First-principles data

SiO2(amorphous)/HfO2(largely crystalline) with a layer of 75% Bi–25% La mixed oxide by DFT-r2SCAN (remark: a learned potential made the glass) → Vt shift -0.705 V, added stack thickness Δt 3.059 Å, ΔE per cation vs. crystalline oxide -0.476 eV
Fm-3m Pb(100) on Pnma Ni2Si(001) by r²SCAN+rVV10 → interface separation energy 2.03 J/m2, minimum distance across the interface d_min 2.55 Å, work function difference (film minus the substrate) -0.93 eV